DFT results

formula & symmetry & case & functional & average binding energy per Na atom [eV] & mean deinsertion voltage from the starting composition to the Na-free host [V] & ΔV/V0 on Na insertion (V0 = volume of the Na-free host) [%] & ΔE vs. competing phases (all Na extracted) [meV/atom] & largest linear strain after removal of all sodium [%] \\
\hline
sodium vanadium oxide NaV4O8 & P41 & element: Na & r²SCAN+U & 2.83 & 2.83 & 0.7 & 54 & 0.3 \\